DFT results

crystal & system & functional & result \\
\hline
the transition state of the gas-phase silylation Ir(hfac)(CO)2 + SiH4 → Ir(SiH3)(CO)2 + Hhfac & singlet path, step 2 of 2; Hhfac: hexafluoroacetylacetone (enol), hfac: hexafluoroacetylacetonate & ωB97X-D3(BJ) & length of the Ir–O bond that is cleaved in the reaction 2.05 angstrom; Ir-O Mayer bond order (bond broken by the reaction) 0.45; length of the H–Si bond that is cleaved in the reaction 2.75 angstrom; H-Si Mayer bond order (bond broken by the reaction) 0.04; separation of the iridium and silicon atoms between which the reaction forms a bond 2.40 angstrom; Mayer bond order for the iridium–silicon bond established in the course of the reaction 0.85 \\
transition state of the gas-phase ligand exchange Ir(acac)(cod) + Al(CH3)3 → Ir(CH3)(cod) + Al(acac)(CH3)2 & singlet path, step 2 of 2; acac: acetylacetonate, cod: 1,5-cyclooctadiene & ωB97X-D3(BJ) & length of the Ir–O bond that is cleaved in the reaction 2.08 angstrom; Ir-O Mayer bond order (bond broken by the reaction) 0.30; length of the Al–C bond that is cleaved in the reaction 2.55 angstrom; Al-C Mayer bond order (bond broken by the reaction) 0.25; separation of the iridium and carbon atoms between which the reaction forms a bond 2.10 angstrom; Mayer bond order for the iridium–carbon bond established in the course of the reaction 0.82 \\